Computed values

bare W(110) vs. amorphous Si₃N₄ (4.3 nm⁻² NH₂, 4.3 nm⁻² NH), initial uptake of tetrakis(ethylmethylamido)hafnium after the inhibitor butanal (100 Pa; a full layer wherever it stays), precursor pressure of 10 Pa; transition-state theory on optB88-vdW//r²SCAN+rVV10 (no better than guessing on published processes) (remark: r2SCAN+rVV10 missed its lab check on sticking probabilities; first steps on ideal surfaces, not a film's selectivity; one patch of a glass that a learned potential made; the slab has a lower form; this approach missed its lab check on selectivity; uptake on W(110) may be too high); log10[uptake rate on W(110) / uptake rate on Si₃N₄] at 150 °C -24.1; log10[uptake rate on W(110) / uptake rate on Si₃N₄] at 250 °C -21.4; log10[uptake rate on W(110) / uptake rate on Si₃N₄] at 350 °C -18.5